DFT results

1. CdSn2I6 [C2/m], -0.5% axial strain in the [100] direction: DFT-HSE06 computed energy gap 2.19 eV
2. Y2CuAgSn [Amm2]: DFT-HSE06 (remark: without LO-TO splitting) highest optical phonon frequency at Γ 182 cm⁻¹
3. A15 V3Ga [Pm-3n], on the lattice of V3Al: DFT-PBEsol mean NN distance 2.446 Å, mean bond length between the Ga site and its 12 nearest neighbours 2.656 Å
4. HfMoSi2C4 [P3m1]: LDA+SOC (remark: doubtful: the average over energy may be far from the value at the Fermi level itself, and can even change the other way) DOS near E_F (about ±0.2 eV) 0.361 states/eV per atom
5. L12 Pt3Ga: DFT-HSE06 (remark: without LO-TO splitting) highest optical phonon frequency at Γ 200 cm⁻¹
6. MgZr2Au3 [P4/mmm]: HISS DOS near E_F (about ±0.2 eV) 0.562 states/eV per atom
7. Ga5N2P2As [R3m]: MACE-MPA-0 (machine-learned potential) G_H 39.34 GPa, aggregate Young's modulus Y (VRH) 102.8 GPa, C11 134.8 GPa, C12 58.18 GPa, C13 57.75 GPa, C33 186.9 GPa
8. PbZn3Se3Te [Pmm2]: PET-OMAD-S (machine-learned potential) average volume per atom 27.2 Å^3/atom